Computed values

DFT (r2SCAN) run on sodium silver oxide Na3AgO2 (Ibam) finished: phonon free energy Fph(50 K) = 44 meV atom⁻¹, phonon free energy Fph(100 K) = 41 meV atom⁻¹, phonon free energy Fph(200 K) = 28 meV atom⁻¹, phonon free energy Fph(298 K) = 5 meV atom⁻¹, phonon free energy Fph(600 K) = -106 meV atom⁻¹, phonon free energy Fph(1000 K) = -311 meV atom⁻¹
r2SCAN+rVV10 and r2SCAN run on Ag2IF·H2O (P21) finished: elastic constant C44 = 8.0 GPa, elastic constant C55 = 13.2 GPa, elastic constant C66 = 11.3 GPa, elastic constant C15 = -3.7 GPa, elastic constant C25 = 1.3 GPa, elastic constant C35 = -6.8 GPa
r2SCAN+SOC run on rock-salt ScN (Fm-3m), holes (remark: The undoped crystal's own electrons and holes change the coefficient by 10 μV/K or more up to 10¹⁹ per cm³ at 600 K and up to 10²⁰ at 900 K, and the second set's often at heavier doping and lower temperature too. Those values, of which some even have their sign reversed, hang on the gap, and on giving electrons and holes the same relaxation time. r2SCAN usually makes a gap too narrow. HSE06 gives these bands a gap of 0.91 eV) finished: S (900 K, doping 1e+18 cm⁻³) = -73 μV/K, S (900 K, doping 1e+19 cm⁻³) = 31 μV/K, S (900 K, doping 1e+20 cm⁻³) = 230 μV/K, S (900 K, doping 1e+21 cm⁻³) = 96 μV/K
r2SCAN+U and HSE06 run on V2O2F3 (P-1) finished: static dielectric constant κ = 13.4
DFT (r2SCAN) run on barium metatantalate (Pbam) finished: Ba root mean square displacement (1D RMSD) at 298 K = 0.107 Å, Ta root mean square displacement (1D RMSD) at 298 K = 0.059 Å, O root mean square displacement (1D RMSD) at 298 K = 0.089 Å
r2SCAN+SOC run on Cu2CdGeTe2S2 (Fmm2) (remark: The undoped crystal's own electrons and holes change the coefficient by 10 μV/K or more up to 10¹⁸ per cm³ at 300 K, up to 10¹⁹ at 600 K and up to 10²⁰ at 900 K, and the second set's often at heavier doping and lower temperature too. Those values, of which some even have their sign reversed, hang on the gap, and on giving electrons and holes the same relaxation time. r2SCAN usually makes a gap too narrow. HSE06 gives these bands a gap of 0.72 eV) finished: thermoelectric power of the undoped crystal at room temperature = -174 μV/K, thermoelectric power of the undoped crystal at 600 K = -96 μV/K, thermoelectric power of the undoped crystal at 900 K = -68 μV/K
r2SCAN+rVV10 run on Sr4As2O (I4/mmm) finished: percent a-axis strain at 1% volumetric strain = 0.32, Δc/c0 in percent at a ΔV/V0 of 1% = 0.36
DFT (r2SCAN) run on strontium copper ruthenium oxide Sr3Cu2RuO9 (P-3m1) (remark: has imaginary modes) finished: lowest phonon frequency ω_min (imaginary shown as negative) = -95 cm⁻¹
r2SCAN+rVV10 run on alpha-mercurous molybdate, absolute temperature 600 K finished: κ_lat (a axis) = 1.2 W/(m·K), lattice thermal conductivity along the b axis = 0.62 W/(m·K), phonon thermal conductivity parallel to c = 1.3 W/(m·K)
DFT (r2SCAN) run on RbY(TeO3)2 (Pnma) finished: static dielectric constant κ = 8.8
r2SCAN+rVV10 and r2SCAN run on K2SiAs2 (Ibam) finished: electron–LO-phonon coupling constant αe = 1.64, polaron binding energy for electrons = 38 meV, electron polaron mass = 1.1 m₀, αh = 1.96, hole-polaron binding energy Eb = 45 meV, polaronic hole mass = 1.5 m₀
r2SCAN+rVV10 run on HgSnS (P3m1) finished: E_hull = 133 meV atom⁻¹, atomization energy per atom = 2.64 eV/atom, mass density = 6.76 g/cc, formation enthalpy with spin-orbit coupling = -0.184 eV/atom